First-principles data

When H-terminated 4H-SiC(000-1) (one H per top C atom) after adsorption of 24.4 O per nm² (simulation cell with a 0.98 nm² cross-section parallel to the surface) is calculated with r2SCAN+rVV10 (remark: a rebuilt layer, which a real surface needn't reach; on the hexagonally stacked one of this polytype's two terraces), the average net charge from Bader analysis per added O atom coordinated by 2 Si and located over 0.6 Å lower than at least one of them is -1.68 e and the average O-Si bond length for added O bonded to 2 Si (at least one of them more than 0.6 Å above the O) is 1.649 Å.
We ran HSE06 on r2SCAN geometries on an O atom (bonded to 1 In and 3 Zn at 1.89 to 2.11 Å) in amorphous indium zinc oxide with an atomic In:Zn ratio of 1:3 (pristine, quenched model 6) (remark: such values missed their lab check; a learned potential made the glass; the sign means little, as η is near 1) and found that its ¹⁷O quadrupolar coupling constant C_Q is 2.29 MHz.